First-principles data

SNF (P-421c) | r2SCAN+D3(BJ) | computed lowest direct band-gap energy E_dir 3.962 eV
Bi2Te3 (R3m) | optB88-vdW | computed lowest direct band-gap energy E_dir 0.164 eV [measured: Bi2Te3 (R-3m): smallest direct gap 0.18 eV]